zinc-blende CdS (space group F-43m) | r²SCAN+D3(BJ) | energy relative to wurtzite: 2.23 meV atom⁻¹
gallium(III) nitride (GaN) (space group P63/mmc, hexagonal) | DFT (PBE) | energy relative to wurtzite: 607.8 meV atom⁻¹
zinc-blende AlP (space group F-43m) | WC (remark: doubtful: it includes the strain energy of another functional's geometry) | energy relative to wurtzite: -4.68 meV atom⁻¹
B1 indium(III) nitride | revPBE (remark: doubtful: it includes the strain energy of another functional's geometry) | energy relative to wurtzite: 229.7 meV atom⁻¹
ZnSe (space group Fm-3m) | DFT (LDA) (remark: doubtful: it includes the strain energy of another functional's geometry) | energy relative to wurtzite: 250.7 meV atom⁻¹
6H-SiC (space group P63mc), started as P63mc | DFT (r2SCAN) (remark: doubtful: it includes the strain energy of another functional's geometry) | energy relative to wurtzite: -3.87 meV atom⁻¹
aluminium antimonide (AlSb) (space group F-43m, cubic) | DFT (PBE) | energy relative to wurtzite: -8.45 meV atom⁻¹
ZnTe (space group F-43m) | WC | energy relative to wurtzite: -6.14 meV atom⁻¹
magnesia (MgO) (space group P42/mnm, tetragonal) | rigid-ion Morse (force field) | energy relative to wurtzite: 31.03 meV atom⁻¹
boron monophosphide (BP) (space group Fm-3m, cubic) | DFT (LDA) (remark: doubtful: it includes the strain energy of another functional's geometry) | energy relative to wurtzite: 1031 meV atom⁻¹
h-boron nitride, started as P63/mmc | rev-vdW-DF2 | energy relative to wurtzite: -14.20 meV atom⁻¹
marshite (cuprous iodide) | PET-OMat-S (machine-learned potential) (remark: doubtful: it includes the strain energy of another functional's geometry) | energy relative to wurtzite: 0.64 meV atom⁻¹
gallium(III) phosphide (GaP) (space group R-3m, rhombohedral) | DFT (r2SCAN) | energy relative to wurtzite: 139.7 meV atom⁻¹
zincblende niobium mononitride (space group F-43m, cubic) | TPSS (remark: doubtful: it includes the strain energy of another functional's geometry) | energy relative to wurtzite: 58.18 meV atom⁻¹
rocksalt zinc(II) oxide (space group Fm-3m, cubic) | RPBE | energy relative to wurtzite: 174.6 meV atom⁻¹
rocksalt indium(III) arsenide | DFT (PBEsol) (remark: doubtful: it includes the strain energy of another functional's geometry) | energy relative to wurtzite: 120.7 meV atom⁻¹
AlN (space group F-43m) | revPBE+D3(BJ) (remark: doubtful: it includes the strain energy of another functional's geometry) | energy relative to wurtzite: 22.49 meV atom⁻¹
zinc-blende GaAs (space group F-43m) | DFT (PBEsol) (remark: doubtful: it includes the strain energy of another functional's geometry) | energy relative to wurtzite: -12.04 meV atom⁻¹
4H-ZnS (space group P63mc), started as P63mc (form 2) | PET-OMat-S+D3(BJ) (machine-learned potential) | energy relative to wurtzite: -1.81 meV atom⁻¹
wurtzite indium(III) antimonide (space group P63mc, hexagonal), started as Cmc21 | B3LYP (remark: doubtful: it includes the strain energy of another functional's geometry) | energy relative to wurtzite: -0.20 meV atom⁻¹
zincblende beryllium selenide | LDA (VWN) (remark: doubtful: it includes the strain energy of another functional's geometry) | energy relative to wurtzite: -5.62 meV atom⁻¹
cadmium(II) telluride (CdTe) (space group P63/mmc, hexagonal) | PBE+D3(BJ) (remark: doubtful: it includes the strain energy of another functional's geometry) | energy relative to wurtzite: 102.2 meV atom⁻¹
sphalerite-type cadmium(II) selenide | DFT (r2SCAN) | energy relative to wurtzite: 0.10 meV atom⁻¹
zincblende cuprous chloride (space group F-43m, cubic), started as zinc blende | PBE+D3(BJ)+U | energy relative to wurtzite: -1.20 meV atom⁻¹
WC-type tantalum mononitride | DFT (PBE) (remark: doubtful: it includes the strain energy of another functional's geometry) | energy relative to wurtzite: -393.2 meV atom⁻¹
SnGe (tin germanide) (space group P63/mmc, hexagonal) | revPBE (remark: doubtful: it includes the strain energy of another functional's geometry) | energy relative to wurtzite: 174.4 meV atom⁻¹
zincblende gallium(III) antimonide (space group F-43m, cubic) | DFT (r2SCAN) (remark: doubtful: it includes the strain energy of another functional's geometry) | energy relative to wurtzite: -12.36 meV atom⁻¹
zincblende aluminium arsenide | DFT (PBEsol) | energy relative to wurtzite: -5.05 meV atom⁻¹